Ge$_2$Si (space group I$\bar{4}$m2, No. 119), (110) biaxial strain, ε$_∥$ = +2%, ε$_⊥$ = 0; PET-MAD-S 1.6 (machine-learned potential); strain energy: 8.703 meV atom⁻¹; average in-plane stress (tensile positive): 3.050 GPa